Calculations on MnN in I4/mmm (+2% biaxial strain in the (001) plane, other dimensions held) with HSE12 yield a total magnetic moment per atom of 0.00 μB/atom.
Calculations on TaPbNO2 in Imma (lattice fixed to that of BaTaNO2) with GGA-PBEsol (remark: doubtful) yield a me* of 0.40 m_e.